First-principles data

crystal; symmetry; method; reflectance (450 nm) [%]; reflectance (550 nm) [%]; reflectance (633 nm) [%]; reflectance (650 nm) [%]
Ba4CdIn; P4/mmm; r2SCAN meta-GGA; 41; 51; 57; 58
CuPRu; Pmn21; r2SCAN meta-GGA; 45; 51; 51; 51
NbSc3; I4/mmm; r2SCAN meta-GGA; 55; 53; 59; 60
AgBa2Ga2; C2/m; r2SCAN meta-GGA; 38; 50; 55; 55
AgZn11Zr; C2/m; r2SCAN meta-GGA; 59; 55; 57; 57
nickel trialuminide; Cmcm; r2SCAN meta-GGA; 62; 60; 65; 66
AuCo2S4; Fd-3m; r2SCAN meta-GGA; 42; 47; 47; 46
AlAu3Ba; Immm; r2SCAN meta-GGA; 46; 56; 58; 59
La5Mg; P4/mmm; r2SCAN meta-GGA; 67; 62; 63; 64
CoGa3; P42/mnm; r2SCAN meta-GGA; 51; 49; 46; 45
IrMg8Rh2; C2/m; r2SCAN meta-GGA; 50; 51; 57; 58
AuGe4La2Pt3; P-4m2; r2SCAN meta-GGA; 46; 45; 49; 49
AlAuSrZn2; I4mm; r2SCAN meta-GGA; 68; 72; 76; 75
InNi4U; F-43m; r2SCAN meta-GGA; 53; 51; 51; 51
Pd3ScZr2; P4/mmm; r2SCAN meta-GGA; 28; 54; 70; 71
AuBa2Ga4Pt3; P-4m2; r2SCAN meta-GGA; 50; 62; 67; 68